DFT results

compound  symmetry  case  functional  surface energy per unit area [J/m^2]
Nd2Pt2O7  Fd-3m  (100) surface, ending in half a plane of Nd2Pt2 over O  DFT-r2SCAN  2.12
Na3NiH5  Cmcm  (100) surface, ending in NaH over NaNiH3  DFT-r2SCAN  0.39
alpha-La2S3  -  (201) slab, outermost layer La (out of LaS), subsurface half a layer of S, S (out of LaS), S, La (out of LaS), S, half a layer of S, S (out of LaS) and 4 La  r2SCAN+rVV10  0.79
tetragonal BiCu2O4  I4_1/a, No. 88  (110) slab, outermost layer half a layer of Bi, subsurface O  DFT-r2SCAN  0.89